First-principles data

La-Mn-Co compound La₂MnCo₂ (space group Immm)
functional: r²SCAN
cell volume per atom: 20.7 Å³ per atom

C₆H₄N₆ (space group P2₁/c)
functional: r²SCAN+rVV10
E_form: 0.29 eV atom⁻¹

Ba₆Bi₂PSe (space group P2₁/c)
functional: r²SCAN+rVV10
saturation magnetization: 0.027 T
electron spin polarisation at ε_F: 92 %

Sc-Rh-Cu-Ag compound Sc₄Rh₂CuAg (space group R3̄m)
functional: r²SCAN
avg. Bader vol. (Sc): 10.9 Å^3
avg. Bader vol. (Rh): 26.6 Å^3
avg. Bader vol. (Cu): 19.7 Å^3
avg. Bader vol. (Ag): 23.1 Å^3

Ba4OSe2S (space group Imma)
functional: r²SCAN+rVV10
elastic modulus c44: 19.5 GPa
elastic modulus c55: 20.2 GPa
elastic modulus c66: 26.6 GPa

C₁₈H₄Cl₄N₄S₄ (space group P1̄)
functional: r²SCAN+rVV10
2p orbital population per C atom (occupied states): 2.4
mean energy of the filled carbon 2p states measured from the valence band edge: -6.29 eV
1s orbital population per H atom (occupied states): 0.7
mean energy of the filled hydrogen 1s states measured from the valence band edge: -7.06 eV
2p orbital population per N atom (occupied states): 3.3
mean energy of the filled nitrogen 2p states measured from the valence band edge: -4.71 eV

CaLaCuGaO₅ (space group Cm)
functional: r²SCAN+U
absolute value of the nuclear quadrupole coupling constant of lanthanum: 54.5 MHz
frequency of the uppermost La NQR line: 11.5 MHz
Cu-site V_zz: -11.5 ×10²¹ V/m²
EFG asymmetry (Cu): 0.13
absolute value of the nuclear quadrupole coupling constant of copper: 61.3 MHz
frequency of the uppermost Cu NQR line: 30.7 MHz

silver sulfide (AgS) (space group Cmcm)
functional: r²SCAN
lightness (L*): 43
CIE 1976 a* coordinate: 15
CIELAB yellow-blue coordinate b*: -8
CIELAB chroma C*: 17

YCl2F (space group Immm)
functional: r²SCAN+rVV10
⟨q_Bader⟩(Y): 2.28 e
⟨q_Bader⟩(Cl): -0.74 e
⟨q_Bader⟩(F): -0.81 e

Y-Mg-Sn compound YMg₂Sn₂ (space group P4/mmm)
functional: r²SCAN
shear modulus G: 17.4 GPa
Young modulus: 47.2 GPa
Poisson's coefficient ν: 0.36
ρ_calc: 4.93 g/cc
modulus of hydrostatic compression: 56.0 GPa
universal elastic anisotropy index: 3.2

Sr-Pd-Bi compound SrPdBi₂ (space group P4/nmm)
functional: r²SCAN+rVV10
minimum palladium–bismuth bond distance d_min: 2.76 angstrom
nearest-neighbour Bi–Bi distance: 3.31 angstrom
minimum strontium–palladium bond distance d_min: 3.42 angstrom

Ca2FeNi3Ge4 (space group P-4m2)
functional: r²SCAN
3d-projected local density of states at the Fermi level per eV per calcium atom: 0.30
3d-projected local density of states at the Fermi level per eV per iron atom: 0.98
3d-projected local density of states at the Fermi level per eV per nickel atom: 0.45
4s-projected local density of states at the Fermi level per eV per germanium atom: 0.026
4p-projected local density of states at the Fermi level per eV per germanium atom: 0.36